Computed values

AgInBi (100) (space group Immm, orthorhombic), 6.2 Å thick layer by HSE03 (remark: doubtful) => density of states within about 0.2 eV of the Fermi level 0.296 states/eV per atom
SrLaAu3 (001) (space group Cmcm, orthorhombic), 6.9 Å thick layer by DFT-r2SCAN => density of states within about 0.2 eV of the Fermi level 0.732 states/eV per atom
Ti4Ru5Ga (110) (space group P4/mmm, tetragonal), 6.5 Å thick layer by DFT-r2SCAN => density of states within about 0.2 eV of the Fermi level 0.776 states/eV per atom
Ni4Al (001) (space group Imma, orthorhombic), 5.9 Å thick layer by DFT-r2SCAN => density of states within about 0.2 eV of the Fermi level 0.771 states/eV per atom, spin polarisation near the Fermi level -46.00 %, largest spin moment on one atom 0.553 μB
Pt3AuZn4 (space group P4/mmm), (110) surface, 10.1 Å film by DFT-PBEsol (remark: doubtful) => density of states within about 0.2 eV of the Fermi level 0.390 states/eV per atom
RhSn4 (space group I41/acd), (110) surface, 8.9 Å film by DFT-PBEsol => density of states within about 0.2 eV of the Fermi level 0.405 states/eV per atom
AuAl2, (311) slab, about 13 Å thick, with gallium in place of the outermost aluminum by DFT-PBEsol => density of states within about 0.2 eV of the Fermi level 0.445 states/eV per atom
CuTiGe (space group P63mc, hexagonal) by DFT-r2SCAN => density of states within about 0.2 eV of the Fermi level 0.429 states/eV per atom
WPt5 (100) (space group Cmmm, orthorhombic), 3.9 Å thick layer by HISS => density of states within about 0.2 eV of the Fermi level 0.497 states/eV per atom
Sr2RhGa (space group R3m), (11-20) surface, 4.3 Å film by DFT-HSE06 (remark: doubtful) => density of states within about 0.2 eV of the Fermi level 0.593 states/eV per atom
RhCu4Zn5 (110) (space group P4/mmm, tetragonal), 8.3 Å thick layer by rev-vdW-DF2 => density of states within about 0.2 eV of the Fermi level 0.389 states/eV per atom
WPt5Zn4 (110) (space group P4/mmm, tetragonal), 5.9 Å thick layer by r2SCAN+rVV10 => density of states within about 0.2 eV of the Fermi level 0.403 states/eV per atom
TaNb6Mo2 (001) (space group C2/m, monoclinic), 9.2 Å thick layer by DFT-HSE06 => density of states within about 0.2 eV of the Fermi level 0.740 states/eV per atom
Ta2MoGe2Si4 (space group C2, monoclinic) by vdW-DF-cx => density of states within about 0.2 eV of the Fermi level 0.322 states/eV per atom
VPd2Ag (110) (space group P4/mmm, tetragonal), 5.9 Å thick layer by DFT-r2SCAN => density of states within about 0.2 eV of the Fermi level 0.883 states/eV per atom
Hf2MoRu (110) (space group P4/mmm, tetragonal), 6.8 Å thick layer by r2SCAN+SOC => density of states within about 0.2 eV of the Fermi level 1.230 states/eV per atom
Sc4AuSe3 (space group P2/c), (110) surface, 9.8 Å film by HISS => density of states within about 0.2 eV of the Fermi level 0.420 states/eV per atom
Sn3BiTe4 (10-10) (space group R-3m, rhombohedral), 6.6 Å thick layer by DFT-r2SCAN => density of states within about 0.2 eV of the Fermi level 0.255 states/eV per atom
Sr2Cu (space group C2/m, monoclinic) by DFT-PBEsol => density of states within about 0.2 eV of the Fermi level 0.752 states/eV per atom, shear modulus (Hill average) 10.23 GPa, Young's modulus (Hill average) 25.57 GPa, Poisson's ratio (Hill average) 0.250, longitudinal speed of sound in a polycrystal 2.896 km/s, transverse speed of sound in a polycrystal 1.672 km/s
ScFe4P2 (001) (space group P42/mnm, tetragonal), 3.5 Å thick layer by DFT-HSE06 => density of states within about 0.2 eV of the Fermi level 0.228 states/eV per atom, spin polarisation near the Fermi level -73.16 %, largest spin moment on one atom 3.002 μB
Pt2ZnSi2 (space group C2/m), (110) surface, 4.1 Å film by DFT-r2SCAN => density of states within about 0.2 eV of the Fermi level 0.465 states/eV per atom
SrNi2Ga2 (space group I4/mmm), (100) surface, 12.4 Å film by DFT-PBEsol => density of states within about 0.2 eV of the Fermi level 0.639 states/eV per atom
Ca4In2O (space group I41/amd), (001) surface, 20.5 Å film by DFT (LDA) => density of states within about 0.2 eV of the Fermi level 0.654 states/eV per atom
HfPd2Cu (space group I4/mmm, tetragonal) by DFT-PBEsol => density of states within about 0.2 eV of the Fermi level 0.365 states/eV per atom, mean Fermi velocity 5.475 10⁵ m/s, shear modulus (Hill average) 72.81 GPa, Young's modulus (Hill average) 193.4 GPa, elastic constant C11 239.0 GPa, elastic constant C12 167.6 GPa
RuCuAl3 (space group I4mm), (110) surface, 4.4 Å film by MVS => density of states within about 0.2 eV of the Fermi level 0.447 states/eV per atom
Pt4Pd4Zn (110) (space group I4/mmm, tetragonal), 5.8 Å thick layer by DFT-PBEsol => density of states within about 0.2 eV of the Fermi level 1.361 states/eV per atom
MgHfZrAg (space group P4mm), (110) surface, 8.9 Å film by mTASK => density of states within about 0.2 eV of the Fermi level 0.659 states/eV per atom
CuAl3 (space group R-3m), (11-20) surface, 5.6 Å film by optB86b-vdW (remark: doubtful) => density of states within about 0.2 eV of the Fermi level 0.349 states/eV per atom
MgFe6Ge4 (space group R-3m), (0001) surface, 6.5 Å film by DFT-PBEsol (remark: doubtful) => density of states within about 0.2 eV of the Fermi level 0.846 states/eV per atom, spin polarisation near the Fermi level -38.49 %
BaZn (110) (space group Pm-3m, cubic), 22.6 Å thick layer by vdW-DF3-opt1 => density of states within about 0.2 eV of the Fermi level 0.897 states/eV per atom
VMo4GeSi2 (101) (space group I4/mcm, tetragonal), 10.8 Å thick layer by HSEsol => density of states within about 0.2 eV of the Fermi level 0.556 states/eV per atom
ZrCuGa (space group Pnma), (010) surface, 4.1 Å film by GAM => density of states within about 0.2 eV of the Fermi level 1.004 states/eV per atom